First-principles data

compound	symmetry	functional	Debye characteristic temperature from elastic data [K]
tetragonal NbCuAl	#107	DFT-PBEsol	453.8
monoclinic Sc3SiTe2	#12	DFT-PBEsol	344.4